Compound & Case & Method & Remark & Result \\
\hline
near-interfacial O_i defect in an a-Al2O3/a-InGa3Zn2O8 stack & depth 2.2 Å in a-InGa3Zn2O8 from interface 1, q = +2: 1 Al, 1 In and 1 Zn neighbours, q = -2: 2 Al, 1 Ga and 1 Zn neighbours & TASK & one site in one model; the glass itself may hold the carrier; includes a wider rearrangement of the stack; the defect moves or rebonds away from this site; not converged with the cell's size; its depth differs with its charge; the same calculation in HSE06 missed its lab check & transition level above valence band of amorphous InGa3Zn2O8 (0/-2) 0.69 eV \\
C_O + H near the interface of amorphous HfO2 on amorphous InGa3Zn2O8 & distance from interface 1 into the amorphous InGa3Zn2O8: 1.9 Å & TASK & one site in one model; a metastable level in HSE06; the passivant doesn't stay bonded at the defect; includes a wider rearrangement of the stack; the same calculation in HSE06 missed its lab check & transition level above valence band of amorphous InGa3Zn2O8 (+2/+1) 1.19 eV \\